Simulation summary

DD-PBE0 on HSE06 geometries gives the N_C–Mg_Si complex in 4H-SiC (space group P63mc, #186) (4H polytype, charge +1, spin 1, on the hexagonal site of C and the quasi-cubic site of Si, about Cs symmetry, nucleus: C with 4 Si at 1.88 to 1.90 Å, 2.9 Å from the atom with the most spin, mean of 2 alike) an isotropic ¹³C hyperfine coupling a of 4.30 MHz, an axial ¹³C hyperfine coupling b (A∥ = a + 2b) of 3.12 MHz and a net spin on the atom (in its Voronoi cell) of 0.058 electrons.